Calculated properties

r²SCAN run on amorphous mixed oxide of indium, gallium and zinc in the atomic proportions 1:2:1, In atom (with a share of the trapped electrons; neighbours O at 2.17, 2.26, 2.27 and 2.43 Å; nearest metal Zn at 2.80 Å; 1.64 Å from the defect) at an O vacancy (charge 0; the missing O was bonded to 1 In and 2 Zn; nearest metals Zn at 1.6 Å, In at 1.6 Å, Zn at 1.9 Å, Ga at 3.4 Å and Ga at 3.6 Å) (remark: such values missed their lab check, which had only other elements; a learned potential made the glass) finished: C_Q(¹¹⁵In) = -261 MHz, η_Q = 0.84
CCSD(T)//ωB97X-D3(BJ) run on electron-attachment-induced NCO loss from gas-phase NbCl4(NCO) giving NbCl4⁻ (remark: not checked against measurements; some of this molecule's thresholds have a large triples correction) finished: thermodynamic energy threshold E_thr at 0 K = 0.64 eV
r2SCAN + a Boltzmann size-effect model run on MoPt2-type WPt2, monocrystalline with (100) top facet, current flow in the plane of that facet and normal to [010], zero surface specularity (remark: not checked against measurements; its bulk resistivity comes from a calculation that missed its lab check) finished: electrical resistivity at T = 295 K for a square cross-section interconnect line with 5 nm width = 86.3 μΩ-cm, electrical resistivity at T = 295 K for a square cross-section interconnect line with 10 nm width = 62.0 μΩ-cm, electrical resistivity at T = 295 K for a square cross-section interconnect line with 20 nm width = 49.6 μΩ-cm
LAK ΔSCF on r2SCAN geometries run on amorphous mixed oxide of indium, gallium and zinc in the atomic proportions 2:3:1, Ga atom (with a share of the trapped electrons; neighbours O at 1.96, 1.96 and 1.99 Å; nearest metal Zn at 2.32 Å; 2.84 Å from the defect) at interstitial H (charge -1; as a hydroxyl; nearest metals In at 2.6 Å, Ga at 2.8 Å, In at 2.9 Å, Ga at 3.0 Å and In at 3.1 Å) (remark: not checked against measurements; a learned potential made the glass; metals trap two of the electrons, and in HSE06 such forms are almost never as stable as charge +1; includes a lasting rearrangement of the glass; without the cell's charged background, about 0.2 eV higher per unit of positive charge) finished: core-electron binding energy shift ΔCEBE of Ga 2p from the Ga mean in the defect-free film = -0.58 eV
LAK on r2SCAN geometries run on non-crystalline Ga-Zn oxide of metal composition Ga:Zn = 1:1, Ga atom (bonded to 4 O at 1.82 to 1.86 Å), defect-free, melt-quenched sample 7 (remark: such values missed their lab check; a learned potential made the glass) finished: ⁷¹Ga quadrupole coupling C_Q (eQV_zz/h) = 7.4 MHz
r2SCAN ΔSCF on r2SCAN+rVV10 geometries run on adsorbate-free W (110) facet, O atom (bonded to C and Al, and to W of the surface) of intact adsorbed AlMe2(OiPr), surface concentration Γ = 0.88 nm⁻² (remark: its lab check passed, but had no case like this; at best metastable, as a reacted form is lower) finished: BE(O 1s) relative to the Fermi edge with single-line experimental calibration = 531.66 eV
r2SCAN ΔSCF on r2SCAN+rVV10 geometries run on adsorbate-free β-Si3N4(0001), surface Si atom (bonded to 3 N, and to N of the adsorbate; 0.2 Å below the adsorbate-free surface's top heavy atom) beside reacted SiH2(NEt2)2 (split into C8H21N2Si (on N and Si) and H (on Si)), surface concentration Γ = 0.67 nm⁻² (remark: its lab check passed, but had no case like this; the surface is metastable, as it has a lower form; other products may be lower) finished: Si 2p3/2 core ionization energy (relative to the vacuum level of the surface with no adsorbate, calibrated using one experimental peak) = 107.09 eV, ΔBE(Si 2p3/2) vs. the substrate peak = 0.28 eV, initial-state term of ΔE_B(Si 2p3/2) relative to the substrate line = 0.35 eV, final-state term of ΔE_B(Si 2p3/2) relative to the substrate peak = -0.07 eV
HSE06 on r2SCAN geometries run on amorphous Ga2O3, O atom (bonded to 3 Ga; 2.64 Å from the defect) at an O vacancy (charge 0; the missing O was bonded to 3 Ga; nearest metals Ga at 1.5 Å, Ga at 1.6 Å, Ga at 2.1 Å, Ga at 3.2 Å and Ga at 3.4 Å) (remark: such values missed their lab check; a learned potential made the glass) finished: ¹⁷O quadrupole coupling C_Q (eQV_zz/h) = 7.22 MHz
LAK on r2SCAN geometries run on non-crystalline Ga-Zn oxide of metal composition Ga:Zn = 1:2, O atom (bonded to 1 Ga and 3 Zn; 3.04 Å from the defect) at interstitial H (charge +1; as a hydroxyl; nearest metals Ga at 2.4 Å, Zn at 2.5 Å, Zn at 2.6 Å, Zn at 2.8 Å and Ga at 2.9 Å) (remark: such values missed their lab check; a learned potential made the glass; includes a lasting rearrangement of the glass; the sign means little, as η is near 1) finished: ¹⁷O quadrupole coupling C_Q (eQV_zz/h) = -2.20 MHz
r2SCAN+rVV10 run on bare (0001)-oriented Ru, gain peak (mostly the antisymmetric N-C stretch of CH3 bonded to N) in the infrared difference spectrum (after less before, reacting groups only, field normal to the surface, 20 cm-1 line width) of the step Ta(NMe2)5 → Ta(NMe2)4* + NMe2*, cell area 1.0 nm² (remark: not checked against measurements; the product may have lower forms) finished: height-matched single-line IR intensity gained per simulation cell = 1.5 km/mol
r²SCAN run on Cu at the coherent interface of Ir(111) with Ru(0001), one solute atom per 0.77 nm², matched at 1:1 surface cells, rotated by 0°, Ru strained by 0.5% and 0.5% (remark: this method missed its lab check; an idealized interface, with no sites tried inside the Ru; the conductor would break within itself first) finished: Rice-Wang change in work of separation per solute atom, solute on the Ru fracture surface (negative if embrittling) = 0.08 eV, change in work of separation per unit area (solute on the Ru fracture surface) = 0.02 J/m^2
BEEF-vdW on rescaled rev-vdW-DF2 geometries run on outward diffusive transport of hydrogen at the stepped (211)-oriented Ir surface, least strongly bound atom of the H adlayer (15.1 nm⁻², 11 per cell), from its lowest-energy site within 2.15 Å below the surface to its lowest-energy adsorption site, other adatoms remaining on the surface (remark: not checked against measurements; a lower route may have been missed) finished: effective barrier for the overall process, ZPE not included = 0.01 eV
HSE06 run on cubic Y2O3 in Ia-3, oxygen-site nitrogen (N_O), μ_tot(q = 0) = 1 μB, μ_tot(q = -1) = 0 μB (remark: the host also self-traps holes; such energies were too low in their lab check) finished: vertical emission energy for radiative capture of a hole by the defect in charge state -1 = 1.37 eV, vertical photoionization energy for hole emission from charge state 0 = 3.53 eV
LAK on r2SCAN geometries run on amorphous mixed oxide of indium, gallium and zinc in the atomic proportions 1:4:1, O atom (bonded to 3 Ga and 1 Zn; 2.89 Å from the defect) at an O vacancy holding one H (charge +1; as H on metal; the missing O was bonded to 1 In, 2 Ga and 1 Zn; nearest metals Ga at 1.8 Å, In at 2.3 Å, Ga at 2.8 Å, Zn at 2.9 Å and Zn at 3.2 Å) (remark: such values missed their lab check; a learned potential made the glass) finished: ¹⁷O quadrupole coupling C_Q (eQV_zz/h) = -3.44 MHz
rev-vdW-DF2 run on H at the coherent interface of Cu(111) with two sheets of h-BN, one solute atom per 0.66 nm², matched at 1:1 surface cells, rotated by 0°, BN strained by 0.7% and 0.7% (remark: the same calculation in r2SCAN missed its lab check; an idealized interface, with no sites tried inside the BN) finished: Rice-Wang change in work of separation per solute atom, solute on the Cu fracture surface (negative if embrittling) = -0.09 eV
r²SCAN run on monoclinic HfO2, niobium–hydrogen complex (Nb_Hf–H_i), μ_tot(q = 0) = 0 μB, μ_tot(q = -1) = 1 μB (remark: the host also self-traps holes; such values missed their lab check) finished: PL band width W(0 K) for hole capture by the -1 state = 0.51 eV
r2SCAN on HSE06 geometries run on InP, phosphorus-site gallium (Ga_P), charge -1, spin 1/2, about C1 symmetry, nucleus: P with 4 In at 2.55 to 2.62 Å, 4.09 Å from the atom with the most spin finished: spin-up minus spin-down electron count in the atom's Voronoi cell = 0.057 electrons
CCSD(T)//ωB97X-D3(BJ) run on MoCl4 + Si2Cl6 → Mo(SiCl3)Cl3 + SiCl4 (silylation, gas phase) (remark: not checked against measurements) finished: enthalpy change from reactants to products at 298 K = -25.0 kJ mol⁻¹
r²SCAN run on monoclinic (P21/c) ZrO2 where Y occupies 6.25% of the cation sites and Cl occupies 3.12% of the anion sites, zero stress, one Zr30Y2O62Cl2 special quasirandom structure (SQS) finished: mean static k value at fixed strain = 20.7, smallest principal component of the clamped static dielectric tensor = 17.4, intermediate principal static dielectric constant at constant strain = 21.9, ε_max^S (static, largest principal value) = 22.9
PBE0-D3(BJ)//ωB97X-D3(BJ) run on gas-phase reaction Co(CH2CHCH2)(CO)3 + H2O2 → Co(OOH)(CO)3 + CH3CHCH2 (remark: the same calculation in ωB97M-V missed its lab check on transition metals' reaction enthalpies) finished: enthalpy change from reactants to products at 298 K = 27.5 kJ mol⁻¹
r²SCAN run on Hf in P6_3/mmc, carbon interstitial (C_i), ground-state configuration, C adjacent to 6 Hf (remark: rough, from a coarse k-mesh) finished: relaxation volume = 7.2 Å³
DD-PBE0 on HSE06 geometries run on cassiterite (SnO2), gallium–vacancy complex (Ga_Sn–V_O), charge +2, spin 1/2, about Cs symmetry, nucleus: Ga with 5 O at 1.84 to 2.19 Å, part of the defect, 2.19 Å from the atom with the most spin finished: ⁶⁹Ga quadrupole coupling constant = 38.3 MHz, spin-up minus spin-down electron count in the atom's Voronoi cell = -0.008 electrons
DD-PBE0 run on H interstitial in amorphous In-W-O (In:W = 14:1), average over sites (remark: a learned potential made the glass; not checked against measurements; in r2SCAN it would probably ionise first at most sites) finished: ΔE‡ of the lowest-barrier H hop among metals, defect charge -1 = 0.93 eV
PBEsol on r2SCAN geometries run on Mo3Al in Pm-3n, aluminum-site titanium (Ti_Al), rich limits from the elemental reference phases or the onset of spontaneous vacancy formation, neglecting secondary compound phases (remark: not checked against measurements) finished: Ti impurity formation energy in the Mo-rich limit, referenced to bulk Ti = -0.13 eV, Ti impurity formation energy in the Al-rich limit, referenced to bulk Ti = 0.83 eV
LAK ΔSCF on r2SCAN geometries run on Mo(110)/a-Al2O3/Mo(110) stack with 6.2 extra O atoms per nm², Mo atom (bonded to 2 O at 2.02 to 2.19 Å and 7 Mo at 2.55 to 3.16 Å; bonded to the added O; in the electrode's outer plane) at interstitial O (1.1 Å outside the electrode's outer plane) in a stack (remark: atoms' shifts narrowly missed their lab check; one small model of the interface; the stack has a lower, rebuilt form) finished: Mo 3d5/2 XPS peak position in binding energy (E_F = 0, calibrated to one measured peak) = 228.38 eV, Mo 3d XPS peak shift on the binding-energy scale, measured from the mean position inside the defect-free electrode = 0.27 eV
RPBE run on grain boundary diffusion of Sn along the Σ5 (310)[001] symmetric tilt grain boundary in fcc Rh (remark: the same calculation in r2SCAN missed its lab check) finished: energy of Sn in the substitutional position above its ground-state configuration there = 0.00 eV, substitutional tin–rhodium vacancy pair energy relative to the most stable tin state there = 0.76 eV, energy penalty for Sn as an interstitial or interstitialcy relative to its most stable state there = 0.87 eV
r2SCAN+rVV10 run on (OH + H)/Si(100)-(2×1) at one pair per dimer with all OH along the same edge of the row, reaction O-H* + Si2Cl6 → O-Si(SiCl3)Cl2* + HCl (first ligand exchange; SiCl3 = trichlorosilyl), 1.18 nm² supercell finished: Δμ_⊥ per cell (TS minus unreacted surface, positive toward vacuum) = -0.50 e Å, Hirshfeld partial charge of the reacting O at the TS = -0.19 e, Hirshfeld partial charge of the reacting H at the TS = 0.12 e, Hirshfeld partial charge of the reacting Si at the TS = 0.29 e, Hirshfeld partial charge of the reacting Cl at the TS = -0.16 e, change in outward dipole moment per cell from the pre-reaction to the post-reaction surface (any gaseous product removed) = -0.16 e Å
ωB97X-D3(BJ) run on transition state of the gas-phase oxidative addition Rh(Me-amd)(CO)2 + Cl2 → Rh(Me-amd)Cl2(CO)2, singlet path; Me-amd: N,N'-dimethylacetamidinate (remark: spin-contaminated) finished: breaking Cl–Cl bond length = 2.58 Å, MBO(Cl–Cl) for the bond being broken = 0.45, Rh-Cl distance of the shorter forming bond = 2.50 Å, Mayer BO of the shorter forming Rh-Cl bond = 0.64, Rh-Cl distance of the longer forming bond = 3.12 Å, MBO(Rh-Cl), longer forming bond = 0.17
r²SCAN run on amorphous In-Ga-Zn oxide (In:Ga:Zn = 1:3:6), O atom (bonded to 1 Ga and 2 Zn; to 1 Ga and 3 Zn without the defect; 2.89 Å from the defect) at an O vacancy (charge +2; the missing O was bonded to 1 Ga and 3 Zn; nearest metals Zn at 2.2 Å, Ga at 2.3 Å, Zn at 2.5 Å, Zn at 2.6 Å and Ga at 3.1 Å) (remark: such values missed their lab check; a learned potential made the glass; includes a lasting rearrangement of the glass) finished: ¹⁷O quadrupole coupling C_Q (eQV_zz/h) = 3.90 MHz, η_Q = 0.42
RPBE on rescaled r2SCAN geometries run on Ti5Si3 in P6_3/mcm, B bound to the Si vacancy, B coordinated by 9 Ti (remark: not checked against measurements) finished: vacancy trapping energy of interstitial boron neglecting zero-point energy (positive when trapping is favorable) = 1.53 eV, B–vacancy binding energy (relative to interstitial B, positive for attraction, with r2SCAN ZPE correction) = 1.56 eV
rev-vdW-DF2 run on SiO2 (amorphous, surface OH: 4.1 nm⁻²), band of the scissor of CH2 bonded to C and N (mixed with the antisymmetric deformation of CH3 bonded to C; one mode per cell) at the reacting site after the step O-H* + SiMe3(NEt2) → O-SiMe2(NEt2)* + CH4, cell area 1.5 nm² (remark: not checked against measurements; one small patch, and a learned potential made the glass; the product may have lower forms) finished: absolute IR intensity A per cell (E-field perpendicular to the surface) = 0.2 km/mol
LAK on r2SCAN geometries run on MgZnO2:W (space group Pmc2₁) with W substituting 12.5% of Mg, [W_Mg] = 2.6×10²¹ cm⁻³, ordered alloy phase, periodic dopants in the neutral charge state, undoped r2SCAN lattice vectors, spin-orbit effects omitted (remark: not checked against measurements; the host is distorted throughout the cell) finished: valence-band shift ΔE_v relative to the undoped crystal, aligned at the host cores = -0.066 eV, retained spectral weight at the valence band maximum (VBM) = 58 %, projection of the VBM state onto W = 0.3 %, spin splitting at the top of the valence band (E_minority − E_majority) = 0.021 eV